Calculated properties

monoclinic HfTeSe in #12 was studied in optB88-vdW (remark: without LO-TO splitting), where its highest-frequency Γ mode without LO–TO splitting equals 201 cm⁻¹. ZrIr2Ga in I4/mmm was studied in HSE06 (remark: without LO-TO splitting), where its highest-frequency Γ mode without LO–TO splitting equals 241 cm⁻¹. Within HSE06, hexagonal FePb in #191 (remark: without LO-TO splitting) is found to have a highest-frequency Γ mode without LO–TO splitting of 225 cm⁻¹. ZrNi6Al in P4/mmm (at 16 GPa) was studied in HSE06 (remark: without LO-TO splitting), where its highest-frequency Γ mode without LO–TO splitting equals 371 cm⁻¹. orthorhombic ordered In$_{0.75}$Ga$_{0.25}$P$_{0.5}$As$_{0.5}$ in #38 was studied in r2SCAN (remark: without LO-TO splitting), where its highest-frequency Γ mode without LO–TO splitting equals 328 cm⁻¹. Within PET-OMat-S (machine-learned potential), Fe3Ni3Sb2As in P-6 (remark: not the ground state; without LO-TO splitting) is found to have a highest-frequency Γ mode without LO–TO splitting of 284 cm⁻¹. rhombohedral CaMgBiI in #166 was studied in HSE06+D3 (remark: without LO-TO splitting), where its highest-frequency Γ mode without LO–TO splitting equals 252 cm⁻¹. Within PET-OMAD-S (machine-learned potential), tetragonal ordered Ta$_4$Al$_{0.5}$Ga$_{0.5}$Ge in #89 (remark: without LO-TO splitting) is found to have a highest-frequency Γ mode without LO–TO splitting of 409 cm⁻¹.